Computed values

compound; symmetry; functional; offset of the lowest direct gap above the band gap computed with DD-r²SCANH [eV]
Mg2Sn2AsP3; C2; DD-r2SCANH with spin-orbit coupling; 0.00
SrZn₄O₅; P3m1, No. 156; DD-r2SCANH with spin-orbit coupling; 0.00